A (0001) film of Cr3N2 (about 7 Å thick) was studied in HSE03, where its density of states within about 0.2 eV of the Fermi level equals 0.656 states/eV per atom.
Within hybrid DFT (HSE06), In3CuLa (Fmm2) is found to have a bulk modulus of 66 GPa.